Calculations on Rb2FeSe2 [No. 72] with hybrid DFT (HSE06) yield a calculated VBM–CBM gap of 2.85 eV. With hybrid DFT (HSE06), we obtain for NaNd2CuS4 [No. 63] (remark: 4f levels left out) a calculated VBM–CBM gap of 1.78 eV. Calculations on UO2Cl2 [No. 62] with hybrid DFT (HSE06) yield a calculated VBM–CBM gap of 3.43 eV. With hybrid DFT (HSE06), we obtain for HgMnBr4 [R-3m] a calculated VBM–CBM gap of 3.08 eV. With hybrid DFT (HSE06), we obtain for BaH2 [P63/mmc] a calculated VBM–CBM gap of 2.67 eV. Calculations on Na2PdO2 [No. 71] with hybrid DFT (HSE06) yield a calculated VBM–CBM gap of 3.11 eV. With hybrid DFT (HSE06), we obtain for C5H18B9N [No. 2] a calculated VBM–CBM gap of 3.69 eV. Calculations on CaRhIrSi2 [No. 119] with hybrid DFT (HSE06) yield a calculated VBM–CBM gap of 0.00 eV. With hybrid DFT (HSE06), we obtain for ordered Rb1.5K0.5TlF3 [No. 12] a calculated VBM–CBM gap of 5.00 eV. Calculations on LiSrPO4 [No. 169] with hybrid DFT (HSE06) yield a calculated VBM–CBM gap of 7.06 eV. Calculations on WMo2O6 [No. 136] with hybrid DFT (HSE06) yield a calculated VBM–CBM gap of 1.28 eV. With hybrid DFT (HSE06), we obtain for RbGa3Cl8 [No. 12] a calculated VBM–CBM gap of 5.07 eV.